1. SnZr2La (#63): DFT (PBEsol) Debye temperature from elastic wave velocities 203.7 K